DFT results

r2SCAN+rVV10 run on α-cristobalite SiO2(101) with 4.9 single silanols per nm², band of the Si-O stretch of OH bonded to Si and Zr (one mode per cell) at the reacting site after the step Zr-O-H* + HfCl4 → Zr-O-HfCl3* + HCl (earlier: ZrCl4 binds at O-H and loses Cl as HCl, then H2O replaces the grafted group's Cl with OH, releasing HCl (three times)), 1.6 nm² cell (remark: not checked against measurements; the product may have lower forms; less sure, as it couples to atoms that were held) finished: IR intensity per cell from the dynamic dipole normal to the surface = 10 km/mol